DFT results

| formula | case | method | remark | length of the C–C bond [Å] | carbon–nitrogen bond length [Å] | vertical offset Δz from the highest non-H atom of the pre-adsorption surface [Å] |
|---|---|---|---|---|---|---|
| amorphous Ta2O5 surface with OH at an areal density of 4.7 nm⁻² | C atom (bonded to 2 C and N) of intact adsorbed aniline, adsorbate coverage of 0.79 per nm² | r2SCAN+rVV10 | one small patch, and a learned potential made the glass; the surface is metastable, as it has a lower form | 1.39 | 1.43 | -0.9 |